Simulation summary

r2SCAN+rVV10 gives hexagonal Gd3La in P63/mmc, hexagonal a share of the equilibrium shape on {0001} of 15 %.

DFT-r2SCAN gives the (100) surface of Ca2AlTaO6 in P21/c a surface energy of 1.57 J/m2.